Relaxed structures from a DFT study of these cases:
- Fe on Ga's site with added H near the interface of Al2O3 on GaN(0001)
- Fe on Ga's site near the interface of Al2O3 on GaN(0001)

They can include metastable forms and reference structures, such as a clean host or a free molecule. Learned potentials proposed many of the starting structures, and made any amorphous part.

A periodic cell (Al52FeGa74H5N75O79, charge +2, net moment 4 μB), relaxed in r2SCAN:
286
Lattice="11.4785 0 0 -0.4415 11.47 0 -0.3313 -0.3754 23.6772" pbc="T T T"
N 7.859 5.501 0.046
N 0.793 10.088 0.039
N 8.738 2.462 0.112
N 2.525 4.011 0.08
N 10.951 4.791 0.127
N 6.54 0.173 0.231
N 0.336 1.692 0.193
N 4.747 6.269 0.174
N 6.961 8.556 0.157
N 3.905 9.365 0.189
N 1.683 7.066 0.256
N 10.042 7.835 0.299
N 9.153 10.892 0.287
Ga 5.164 1.488 0.655
Ga 2.16 2.199 0.686
Ga 7.354 3.742 0.666
Ga 4.314 4.472 0.74
Ga 2.545 10.626 0.727
Ga 8.299 0.736 0.842
Ga 10.472 3.015 0.758
Ga 1.222 5.248 0.791
Ga 9.572 6.007 0.8
Ga 6.555 6.753 0.768
Ga 3.48 7.576 0.814
Ga 0.339 8.358 0.826
Ga 5.668 9.83 0.819
Ga 10.965 11.338 0.783
Ga 8.681 9.086 0.88
N 5.194 1.447 2.659
N 2.116 2.207 2.677
N 10.501 2.978 2.72
N 7.398 3.733 2.678
N 4.312 4.497 2.713
N 1.225 5.272 2.746
N 6.53 6.791 2.736
N 2.54 10.62 2.703
N 10.952 11.376 2.737
N 8.289 0.696 2.777
N 9.613 6.017 2.761
N 3.434 7.566 2.763
N 0.351 8.332 2.772
N 8.721 9.092 2.812
N 5.645 9.859 2.767
Ga 3.446 0.93 3.295
Ga 0.347 1.7 3.322
Ga 5.644 3.221 3.317
Ga 2.554 3.994 3.329
Ga 4.764 6.279 3.348
Ga 6.511 0.188 3.355
Ga 8.725 2.489 3.357
Ga 10.941 4.752 3.379
Ga 7.84 5.502 3.353
Ga 1.67 7.051 3.386
Ga 10.055 7.804 3.38
Ga 6.953 8.57 3.396
Ga 3.868 9.36 3.361
Ga 0.795 10.114 3.377
Ga 9.175 10.885 3.379
N 6.521 0.183 5.317
N 3.451 0.915 5.281
N 0.356 1.692 5.306
N 8.744 2.468 5.328
N 5.646 3.229 5.293
N 2.548 3.995 5.311
N 7.85 5.519 5.316
N 4.756 6.298 5.314
N 10.06 7.805 5.347
N 6.959 8.591 5.347
N 3.859 9.361 5.333
N 0.781 10.107 5.338
N 9.182 10.878 5.342
N 10.947 4.743 5.351
N 1.656 7.051 5.358
Ga 2.146 2.185 5.806
Ga 11.384 -0.084 5.943
Ga 8.289 0.68 5.948
Ga 5.203 1.455 5.927
Ga 7.412 3.741 5.942
Ga 4.325 4.509 5.913
Ga 6.531 6.797 5.943
Ga 3.431 7.569 5.949
Ga 5.632 9.873 5.949
Ga 2.535 10.626 5.948
Ga 10.505 2.957 5.962
Ga 1.224 5.268 5.979
Ga 9.61 6.018 5.963
Ga 0.331 8.331 5.97
Ga 8.736 9.086 5.96
H 1.23 2.893 7.57
N 8.295 0.663 7.912
N 5.151 1.472 7.885
N 2.009 2.302 7.895
N 7.425 3.734 7.899
N 4.339 4.534 7.866
N 9.614 6.002 7.921
N 6.545 6.817 7.893
N 3.412 7.588 7.905
N 8.749 9.07 7.918
N 5.611 9.893 7.903
N 2.486 10.67 7.939
N -0.511 11.318 7.92
N 10.548 2.917 7.952
N 1.222 5.266 7.97
N 0.319 8.342 7.972
Ga 8.734 2.447 8.546
Ga 5.649 3.251 8.508
Ga 4.782 6.326 8.496
Ga 6.959 8.615 8.519
Ga 6.505 0.206 8.555
Ga 3.463 0.917 8.606
Ga 2.646 4.088 8.61
Ga 10.904 4.741 8.607
Ga 7.841 5.526 8.565
Ga 1.679 7.067 8.603
Ga 10.029 7.767 8.607
Ga 3.858 9.364 8.551
Fe 0.77 10.076 8.63
Ga 9.157 10.836 8.575
Ga 0.249 1.567 8.737
N 5.633 3.261 10.427
N 4.781 6.328 10.415
N 6.984 8.672 10.446
N 6.482 0.256 10.495
N 3.385 0.942 10.52
N 8.746 2.444 10.48
N 2.613 3.983 10.531
N 7.814 5.532 10.524
N 10.065 7.741 10.55
N 3.855 9.381 10.477
N 0.828 9.973 10.542
N 9.221 10.873 10.514
N 10.879 4.733 10.57
N 1.7 7.023 10.569
N 0.341 1.61 10.666
Ga 1.221 5.215 11.037
Ga 7.396 3.718 11.058
Ga 4.4 4.568 11.101
Ga 6.513 6.873 11.085
Ga 3.494 7.592 11.104
Ga 8.764 9.098 11.112
Ga 5.637 9.929 11.077
Ga 8.275 0.667 11.183
Ga 5.156 1.534 11.174
Ga 2.128 2.222 11.232
Ga 10.46 2.931 11.185
Ga 2.558 10.611 11.218
Ga 9.527 6.01 11.305
Ga 0.328 8.195 11.289
Ga -0.536 11.253 11.324
H 8.327 0.564 12.711
O 6.589 7.402 12.837
O 4.772 1.944 12.931
O 7.314 3.348 12.867
O 4.794 4.789 12.927
O 1.106 5.026 12.854
O 3.889 7.523 12.893
O 9.084 8.954 12.926
O 5.325 10.021 12.88
O 1.831 2.451 13.046
O 10.39 3.003 13.095
O 9.037 6.126 13.146
O -0.219 10.671 13.063
O 2.555 10.837 13.072
O 0.231 7.831 13.17
Al 8.142 7.671 13.685
Al 5.604 3.301 13.76
Al 0.504 3.595 13.822
Al 5.303 8.41 13.824
Al 8.711 2.908 13.911
Al 4.049 6.083 13.925
Al 0.853 6.37 13.973
Al 4.156 10.926 13.959
Al 10.569 9.172 14.107
Al 1.144 11.124 14.324
Al 2.851 2.385 14.526
O 8.659 1.324 14.741
O -0.274 5.213 14.842
O 2.453 6.189 14.761
Al 9.351 5.738 14.938
O 6.971 8.638 14.855
O 5.548 0.497 15.011
O 4.132 3.577 14.992
O 4.255 9.445 14.978
O 5.094 6.882 15.065
O 9.659 7.632 15.101
O 3.066 0.711 15.187
O 0.421 0.771 15.165
O 6.676 2.982 15.218
O 8.98 4.025 15.195
O 0.705 9.601 15.224
O 9.447 10.253 15.209
Al 10.147 0.51 15.38
O 1.379 3.126 15.358
Al 7.039 1.178 15.603
O 7.536 5.958 15.649
Al 7.965 9.654 15.949
Al 6.509 7.334 16.14
Al 7.46 4.235 16.295
Al 4.52 0.848 16.513
Al 2.445 6.511 16.507
Al 0.633 1.991 16.646
O 7.266 11.109 16.568
Al 4.335 3.963 16.725
Al -0.138 5.103 16.656
Al 4.084 9.178 16.672
O 10.332 1.484 16.828
O 0.746 6.577 16.834
O 2.612 8.229 16.842
Al 0.972 9.056 16.889
O 9.739 5.837 16.957
Al 9.617 7.62 17.044
O 7.969 8.281 17.082
O 6.159 1.457 17.213
O 3.808 2.365 17.271
O 5.915 4.532 17.357
O 3.212 5.21 17.409
O 5.336 8.069 17.357
O 10.755 8.921 17.435
O 0.04 3.589 17.511
O 3.989 10.769 17.47
O 8.503 3.835 17.776
Al 9.545 2.466 18.035
Al 7.146 0.377 18.092
O 1.52 1.394 18.113
O 1.55 9.845 18.466
Al 9.056 5.37 18.706
O 8.497 1.195 18.766
Al 3.289 2.319 18.963
O 9.691 7.225 19.001
Al 5.071 7.685 19.07
Al 10.273 9.328 19.118
Al 1.537 -0.025 19.199
Al 5.885 4.643 19.19
O 5.909 10.804 19.262
O -0.628 11.038 19.307
Al 0.311 3.485 19.39
O 2.137 3.679 19.366
Al 2.922 5.326 19.379
O 4.641 6.016 19.414
O 1.661 6.647 19.44
O 3.746 8.82 19.434
O 8.682 10.133 19.368
Al 4.096 10.66 19.374
O 10.565 2.213 19.495
O 10.704 4.972 19.451
O 3.392 0.606 19.606
Al 9.867 0.516 19.689
O 4.804 3.274 19.661
O 7.525 5.214 19.705
Al 1.94 8.451 19.651
Al -0.204 6.678 19.828
O 6.499 8.099 19.943
Al 7.113 9.693 19.874
O 0.107 8.512 20.083
O 1.58 -0.283 21.139
O 6.727 2.085 21.346
O 0.529 3.63 21.317
O 3.036 5.15 21.306
O 3.978 10.626 21.334
O 9.327 0.639 21.421
Al 5.235 2.943 21.541
O 5.798 4.773 21.536
O 2.035 8.644 21.475
O 3.405 2.291 21.558
O 8.956 3.863 21.583
Al 7.595 5.135 21.643
O 10.78 6.325 21.566
O 7.237 9.763 21.645
Al 3.162 0.462 21.67
O 8.017 6.922 21.733
O 4.829 7.644 21.748
O 10.024 9.267 21.751
Al 0.472 9.591 21.761
Al 8.343 2.138 21.896
Al 2.232 3.649 21.857
Al 10.601 4.525 21.917
Al 6.629 8.072 21.888
Al 4.474 5.9 21.984
Al 3.662 9.003 22.005
Al 9.623 7.531 22.146
Al 8.762 10.483 22.141
H -0.018 1.297 22.848
H 6.246 -0.236 22.887
H 1.351 6.72 22.912
N 3.092 0.514 23.654
N 5.261 2.869 23.653

A periodic cell (Al52FeGa74H5N75O79, charge +1, net moment 5 μB), relaxed in r2SCAN:
286
Lattice="11.4785 0 0 -0.4415 11.47 0 -0.3313 -0.3754 23.6772" pbc="T T T"
N 7.861 5.503 0.041
N 0.795 10.092 0.038
N 8.738 2.464 0.107
N 2.526 4.012 0.073
N 10.953 4.793 0.121
N 6.537 0.176 0.227
N 0.336 1.694 0.189
N 4.749 6.269 0.172
N 6.962 8.557 0.151
N 3.905 9.368 0.189
N 1.685 7.066 0.252
N 10.045 7.837 0.294
N 9.154 10.894 0.286
Ga 5.159 1.49 0.664
Ga 2.162 2.202 0.686
Ga 7.353 3.745 0.668
Ga 4.312 4.472 0.745
Ga 2.547 10.632 0.735
Ga 8.296 0.74 0.838
Ga 10.472 3.018 0.756
Ga 1.224 5.247 0.794
Ga 9.575 6.009 0.8
Ga 6.556 6.754 0.769
Ga 3.482 7.577 0.814
Ga 0.343 8.36 0.828
Ga 5.67 9.832 0.82
Ga 10.967 11.342 0.789
Ga 8.683 9.086 0.878
N 5.185 1.45 2.66
N 2.117 2.212 2.662
N 10.498 2.985 2.712
N 7.396 3.737 2.674
N 4.308 4.496 2.713
N 1.228 5.269 2.743
N 6.531 6.792 2.733
N 2.544 10.628 2.705
N 10.953 11.384 2.741
N 8.281 0.703 2.769
N 9.613 6.023 2.755
N 3.438 7.567 2.756
N 0.355 8.335 2.768
N 8.722 9.092 2.804
N 5.65 9.86 2.761
Ga 3.434 0.944 3.328
Ga 0.357 1.72 3.32
Ga 5.641 3.222 3.325
Ga 6.503 0.192 3.357
Ga 8.725 2.493 3.359
Ga 2.551 3.984 3.352
Ga 10.942 4.758 3.38
Ga 7.841 5.505 3.356
Ga 4.764 6.277 3.352
Ga 1.675 7.048 3.386
Ga 10.059 7.809 3.384
Ga 6.955 8.572 3.399
Ga 3.872 9.36 3.362
Ga 0.802 10.115 3.38
Ga 9.164 10.889 3.365
N 6.512 0.185 5.312
N 3.424 0.941 5.297
N 0.353 1.728 5.29
N 8.741 2.474 5.324
N 5.646 3.228 5.292
N 2.542 3.988 5.319
N 10.943 4.755 5.343
N 7.853 5.521 5.313
N 4.761 6.292 5.311
N 1.666 7.046 5.343
N 10.066 7.816 5.346
N 6.967 8.59 5.347
N 3.867 9.357 5.32
N 0.782 10.119 5.34
N 9.166 10.887 5.323
Ga 11.375 -0.038 5.841
Ga 8.276 0.69 5.947
Ga 5.186 1.454 5.94
Ga 7.407 3.744 5.947
Ga 4.319 4.502 5.92
Ga 6.532 6.795 5.946
Ga 3.437 7.567 5.947
Ga 2.112 2.207 5.958
Ga 10.503 2.973 5.968
Ga 1.226 5.262 5.982
Ga 9.612 6.029 5.965
Ga 0.352 8.324 5.972
Ga 8.741 9.095 5.964
Ga 5.636 9.872 5.952
Ga 2.554 10.634 5.956
H 10.885 10.292 7.696
N 8.259 0.686 7.907
N 5.174 1.461 7.89
N 2.091 2.174 7.929
N 10.529 2.911 7.939
N 7.422 3.743 7.901
N 4.312 4.504 7.868
N 9.618 6.015 7.921
N 6.546 6.808 7.893
N 3.43 7.568 7.901
N 0.355 8.336 7.949
N 8.777 9.097 7.927
N 5.65 9.878 7.903
N 2.587 10.634 7.913
N 10.882 11.313 7.868
N 1.217 5.252 7.958
Ga 8.73 2.455 8.548
Ga 5.642 3.239 8.505
Ga 2.576 3.971 8.543
Ga 4.774 6.291 8.49
Ga 6.982 8.601 8.517
Ga 3.902 9.344 8.545
Ga 6.487 0.206 8.56
Ga 3.444 0.938 8.594
Ga 10.909 4.735 8.584
Ga 7.848 5.527 8.563
Ga 1.69 7.04 8.584
Ga 10.068 7.777 8.607
Ga 9.062 10.892 8.627
Ga 0.373 1.686 8.655
Fe 0.964 10.025 8.73
N 5.637 3.249 10.429
N 4.788 6.313 10.411
N 6.999 8.66 10.447
N 6.489 0.245 10.505
N 3.407 0.914 10.544
N 8.743 2.442 10.483
N 2.605 3.96 10.501
N 7.822 5.528 10.523
N 3.866 9.367 10.483
N 9.217 10.882 10.543
N 0.349 1.607 10.617
N 10.882 4.727 10.555
N 1.704 7.017 10.564
N 10.08 7.744 10.552
N 0.831 9.993 10.642
Ga 1.231 5.201 11.013
Ga 7.396 3.717 11.056
Ga 4.383 4.551 11.073
Ga 6.517 6.861 11.08
Ga 3.5 7.577 11.095
Ga 8.777 9.094 11.112
Ga 5.646 9.916 11.072
Ga 8.269 0.672 11.204
Ga 5.154 1.522 11.179
Ga 2.136 2.202 11.214
Ga 10.474 2.917 11.154
Ga 9.54 6.006 11.29
Ga 0.345 8.203 11.294
Ga 2.577 10.607 11.251
Ga -0.511 11.257 11.329
H 8.303 0.594 12.732
O 1.105 5.024 12.84
O 6.599 7.389 12.837
O 4.782 1.944 12.945
O 7.32 3.358 12.872
O 4.784 4.779 12.911
O 3.895 7.51 12.891
O 9.088 8.961 12.932
O 5.342 10.001 12.881
O 1.832 2.442 13.039
O 10.398 2.994 13.08
O 9.047 6.127 13.14
O -0.246 10.714 13.111
O 2.57 10.831 13.113
O 0.234 7.842 13.181
Al 8.153 7.67 13.68
Al 5.607 3.309 13.751
Al 0.511 3.588 13.801
Al 5.31 8.385 13.818
Al 8.726 2.903 13.897
Al 4.045 6.066 13.919
Al 0.851 6.369 13.957
Al 4.18 10.897 13.957
Al 10.575 9.198 14.101
Al 1.142 11.138 14.335
Al 2.855 2.396 14.519
O 8.66 1.328 14.753
O -0.276 5.221 14.835
O 2.447 6.19 14.758
Al 9.353 5.734 14.927
O 6.974 8.626 14.857
O 5.543 0.484 15.015
O 4.127 3.597 14.992
O 4.27 9.425 14.982
O 5.095 6.859 15.064
O 9.654 7.629 15.105
O 3.054 0.741 15.22
O 0.428 0.779 15.198
O 6.663 2.981 15.223
O 8.981 4.02 15.187
O 0.711 9.612 15.236
O 9.445 10.253 15.229
O 1.376 3.139 15.35
Al 10.152 0.51 15.386
Al 7.032 1.179 15.6
O 7.54 5.951 15.652
Al 7.961 9.648 15.952
Al 6.509 7.323 16.136
Al 7.461 4.23 16.29
Al 4.506 0.852 16.508
Al 2.442 6.51 16.501
Al 0.637 1.996 16.645
Al -0.135 5.099 16.645
O 7.255 11.101 16.568
Al 4.338 3.97 16.724
Al 4.086 9.173 16.674
O 10.329 1.485 16.838
O 0.749 6.567 16.847
O 2.612 8.227 16.846
Al 0.976 9.062 16.892
O 9.743 5.833 16.962
Al 9.618 7.617 17.033
O 7.969 8.276 17.088
O 6.153 1.455 17.212
O 3.812 2.376 17.28
O 5.918 4.535 17.361
O 3.216 5.218 17.412
O 5.337 8.061 17.356
O 10.759 8.913 17.438
O 0.046 3.592 17.511
O 3.987 10.767 17.468
O 8.501 3.833 17.775
Al 9.536 2.462 18.038
Al 7.139 0.373 18.088
O 1.516 1.407 18.129
O 1.552 9.85 18.47
Al 9.059 5.369 18.703
O 8.489 1.19 18.767
Al 3.293 2.324 18.97
O 9.693 7.226 19.004
Al 5.072 7.683 19.07
Al 10.272 9.321 19.118
Al 1.535 -0.021 19.202
Al 5.889 4.644 19.192
O 5.906 10.8 19.261
O -0.629 11.036 19.306
Al 0.312 3.48 19.384
O 2.139 3.684 19.367
Al 2.924 5.33 19.376
O 4.644 6.016 19.416
O 1.663 6.649 19.444
O 3.746 8.818 19.43
O 8.682 10.131 19.364
Al 4.094 10.659 19.37
O 10.558 2.213 19.496
O 10.704 4.969 19.454
O 3.395 0.606 19.604
Al 9.864 0.512 19.686
O 4.809 3.275 19.667
O 7.529 5.215 19.705
Al 1.941 8.452 19.652
Al -0.202 6.676 19.825
O 6.5 8.099 19.942
Al 7.114 9.692 19.871
O 0.109 8.512 20.084
O 1.58 -0.28 21.137
O 6.728 2.086 21.343
O 0.53 3.626 21.312
O 3.038 5.152 21.305
O 3.978 10.626 21.331
O 9.326 0.638 21.417
Al 5.237 2.944 21.546
O 5.801 4.776 21.535
O 2.037 8.648 21.474
O 3.404 2.292 21.552
O 8.958 3.863 21.579
Al 7.598 5.137 21.646
O 10.784 6.326 21.563
O 7.239 9.764 21.642
Al 3.164 0.463 21.671
O 8.02 6.924 21.729
O 4.829 7.645 21.745
O 10.025 9.269 21.747
Al 0.474 9.594 21.764
Al 8.344 2.139 21.894
Al 2.233 3.651 21.855
Al 10.604 4.525 21.912
Al 6.63 8.073 21.888
Al 4.476 5.901 21.985
Al 3.663 9.005 22.009
Al 9.627 7.532 22.144
Al 8.763 10.484 22.142
H -0.018 1.297 22.844
H 6.238 -0.23 22.883
H 1.351 6.718 22.909
N 3.092 0.516 23.649
N 5.26 2.87 23.65

A periodic cell (Al52FeGa74H5N75O79, net moment 4 μB), relaxed in r2SCAN:
286
Lattice="11.4785 0 0 -0.4415 11.47 0 -0.3313 -0.3754 23.6772" pbc="T T T"
N 7.861 5.502 0.031
N 0.792 10.093 0.028
N 8.739 2.462 0.102
N 2.525 4.013 0.071
N 10.952 4.791 0.116
N 6.964 8.557 0.142
N 6.541 0.178 0.218
N 0.334 1.694 0.177
N 4.75 6.268 0.158
N 1.683 7.065 0.238
N 3.906 9.37 0.182
N 10.044 7.837 0.283
N 9.152 10.894 0.277
Ga 5.162 1.49 0.66
Ga 2.155 2.202 0.687
Ga 7.355 3.743 0.667
Ga 4.312 4.473 0.743
Ga 2.544 10.632 0.733
Ga 8.299 0.738 0.844
Ga 10.473 3.015 0.761
Ga 1.222 5.247 0.793
Ga 9.575 6.008 0.796
Ga 6.556 6.754 0.764
Ga 3.482 7.574 0.802
Ga 0.342 8.36 0.82
Ga 5.673 9.835 0.813
Ga 10.964 11.344 0.785
Ga 8.684 9.088 0.877
N 5.192 1.451 2.648
N 2.109 2.214 2.654
N 10.501 2.98 2.711
N 7.399 3.736 2.666
N 4.308 4.495 2.704
N 1.227 5.269 2.733
N 9.613 6.02 2.744
N 6.532 6.791 2.723
N 3.439 7.561 2.736
N 5.657 9.862 2.748
N 2.541 10.628 2.7
N 10.951 11.384 2.727
N 8.286 0.699 2.77
N 0.355 8.332 2.754
N 8.725 9.096 2.797
Ga 3.435 0.955 3.312
Ga 0.354 1.707 3.346
Ga 5.644 3.224 3.322
Ga 4.765 6.277 3.349
Ga 3.879 9.353 3.341
Ga 6.507 0.191 3.363
Ga 8.728 2.49 3.365
Ga 2.549 3.984 3.352
Ga 10.943 4.755 3.382
Ga 7.843 5.504 3.355
Ga 1.676 7.047 3.381
Ga 10.059 7.807 3.381
Ga 6.96 8.572 3.395
Ga 0.786 10.116 3.377
Ga 9.176 10.89 3.388
N 6.512 0.184 5.316
N 3.426 0.957 5.264
N 0.35 1.705 5.302
N 8.742 2.472 5.322
N 5.649 3.236 5.283
N 2.543 3.99 5.312
N 10.945 4.755 5.336
N 7.854 5.52 5.306
N 4.764 6.293 5.304
N 1.671 7.042 5.326
N 10.063 7.81 5.326
N 6.973 8.585 5.337
N 3.876 9.347 5.286
N 0.763 10.105 5.328
N 9.179 10.885 5.332
Ga 2.522 10.626 5.846
Ga 5.188 1.469 5.937
Ga 7.414 3.744 5.948
Ga 4.317 4.505 5.921
Ga 6.536 6.795 5.947
Ga 3.435 7.569 5.938
Ga 5.644 9.859 5.949
Ga 11.381 -0.067 5.983
Ga 8.288 0.684 5.961
Ga 2.105 2.206 5.961
Ga 10.511 2.969 5.978
Ga 1.227 5.265 5.985
Ga 9.614 6.03 5.966
Ga 0.346 8.311 5.98
Ga 8.752 9.095 5.968
H 3.883 11.042 7.41
N 2.953 10.761 7.741
N -0.104 -0.033 7.911
N 8.29 0.675 7.914
N 5.194 1.486 7.898
N 2.089 2.219 7.929
N 10.518 2.969 7.939
N 7.428 3.75 7.897
N 4.318 4.513 7.867
N 9.606 6.025 7.915
N 6.547 6.813 7.892
N 3.43 7.555 7.893
N 0.353 8.248 7.906
N 8.776 9.092 7.916
N 5.663 9.866 7.909
N 1.222 5.255 7.957
Ga 8.743 2.456 8.539
Ga 5.656 3.255 8.504
Ga 2.573 3.993 8.543
Ga 4.78 6.292 8.488
Ga 7.004 8.612 8.514
Ga 6.523 0.209 8.56
Ga 3.419 1.029 8.629
Ga 0.343 1.682 8.631
Ga 10.905 4.759 8.578
Ga 7.851 5.532 8.558
Ga 1.678 7.051 8.579
Ga 10.075 7.79 8.59
Ga 3.904 9.287 8.579
Ga 9.199 10.885 8.58
Fe 0.454 9.99 8.759
N 5.634 3.26 10.431
N 4.783 6.324 10.412
N 6.998 8.665 10.448
N 6.484 0.25 10.505
N 8.738 2.455 10.479
N 2.602 3.975 10.508
N 7.815 5.534 10.521
N 3.853 9.369 10.495
N 9.213 10.897 10.535
N 3.394 0.932 10.556
N 0.345 1.639 10.634
N 10.876 4.745 10.556
N 1.697 7.026 10.567
N 10.072 7.746 10.551
N 0.8 10.007 10.677
Ga 1.222 5.215 11.008
Ga 10.472 2.931 11.143
Ga 7.394 3.723 11.054
Ga 4.379 4.56 11.071
Ga 6.515 6.871 11.071
Ga 3.484 7.578 11.101
Ga 8.784 9.113 11.094
Ga 5.643 9.921 11.063
Ga 8.277 0.674 11.181
Ga 5.154 1.527 11.174
Ga 2.115 2.221 11.223
Ga 2.532 10.61 11.217
Ga 9.534 6.019 11.279
Ga 0.339 8.227 11.29
Ga -0.518 11.278 11.335
H 8.293 0.63 12.716
O 1.098 5.036 12.842
O 6.586 7.388 12.836
O 4.803 1.941 12.944
O 7.318 3.379 12.879
O 4.771 4.782 12.915
O 3.879 7.503 12.899
O 9.079 8.973 12.929
O 5.341 9.991 12.877
O 1.831 2.465 13.061
O 10.39 3.007 13.083
O 9.032 6.135 13.139
O -0.273 10.743 13.139
O 2.563 10.854 13.107
O 0.222 7.858 13.193
Al 5.604 3.316 13.743
Al 8.144 7.68 13.665
Al 0.498 3.601 13.799
Al 5.298 8.377 13.81
Al 8.725 2.905 13.888
Al 4.025 6.061 13.927
Al 4.177 10.889 13.935
Al 0.836 6.381 13.951
Al 10.567 9.216 14.087
Al 1.134 11.161 14.322
Al 2.827 2.422 14.55
O 8.648 1.334 14.756
O -0.297 5.235 14.83
O 2.425 6.198 14.77
Al 9.333 5.739 14.917
O 6.965 8.622 14.858
O 5.523 0.474 15.014
O 4.112 3.616 14.998
O 4.253 9.418 14.973
O 5.083 6.854 15.066
O 9.643 7.628 15.109
O 0.414 0.802 15.192
O 3.026 0.77 15.241
O 6.642 2.983 15.229
O 8.973 4.018 15.19
O 0.716 9.646 15.245
O 9.437 10.248 15.237
Al 10.141 0.506 15.374
O 1.344 3.168 15.374
Al 7.014 1.178 15.592
O 7.527 5.943 15.657
Al 7.951 9.644 15.953
Al 6.499 7.319 16.13
Al 7.457 4.224 16.293
Al 4.487 0.85 16.501
Al 2.416 6.498 16.516
Al 0.614 1.982 16.646
Al -0.164 5.063 16.633
O 7.239 11.097 16.562
Al 4.342 3.974 16.729
Al 4.067 9.164 16.663
O 10.314 1.44 16.853
O 0.742 6.493 16.906
O 2.581 8.223 16.852
Al 0.977 9.118 16.898
O 9.727 5.829 16.966
Al 9.619 7.615 17.023
O 7.965 8.273 17.09
O 6.136 1.449 17.208
O 3.806 2.381 17.282
O 5.323 8.06 17.35
O 5.919 4.533 17.372
O 3.228 5.223 17.42
O 10.769 8.905 17.44
O -0.027 3.556 17.517
O 3.969 10.76 17.458
O 8.495 3.825 17.778
Al 9.55 2.465 18.034
Al 7.134 0.378 18.081
O 1.499 1.406 18.129
O 1.555 9.869 18.48
Al 9.056 5.367 18.698
O 8.48 1.196 18.765
Al 3.292 2.33 18.971
O 9.694 7.232 19.008
Al 5.067 7.684 19.064
Al 10.262 9.306 19.121
Al 1.523 -0.012 19.213
Al 5.888 4.646 19.202
O 2.126 3.687 19.349
O 8.672 10.129 19.348
O 5.897 10.801 19.252
O -0.638 11.024 19.312
Al 0.302 3.472 19.39
Al 2.923 5.328 19.374
O 4.644 6.019 19.425
O 3.742 8.819 19.424
Al 4.082 10.66 19.358
O 10.553 2.202 19.51
O 10.7 4.965 19.456
O 1.671 6.65 19.459
O 3.39 0.613 19.6
Al 9.852 0.505 19.677
O 4.801 3.279 19.669
O 7.531 5.218 19.705
Al 1.94 8.454 19.651
Al -0.197 6.673 19.816
O 6.496 8.099 19.933
Al 7.105 9.694 19.861
O 0.112 8.51 20.08
O 1.575 -0.272 21.138
O 6.727 2.089 21.336
O 0.531 3.625 21.311
O 3.039 5.143 21.299
O 3.974 10.629 21.322
O 9.315 0.632 21.41
O 3.399 2.293 21.547
O 5.803 4.776 21.524
O 2.037 8.658 21.47
Al 5.236 2.945 21.55
O 8.958 3.862 21.575
Al 7.6 5.136 21.647
O 10.785 6.325 21.557
O 7.234 9.764 21.631
Al 3.162 0.465 21.673
O 8.019 6.925 21.72
O 4.827 7.649 21.738
O 10.018 9.268 21.732
Al 0.471 9.597 21.76
Al 8.343 2.137 21.891
Al 2.23 3.65 21.862
Al 10.603 4.525 21.91
Al 6.629 8.073 21.882
Al 4.476 5.902 21.973
Al 3.663 9.01 22.006
Al 9.626 7.531 22.136
Al 8.757 10.482 22.138
H -0.022 1.299 22.833
H 6.247 -0.225 22.874
H 1.346 6.714 22.895
N 3.092 0.517 23.645
N 5.26 2.872 23.64
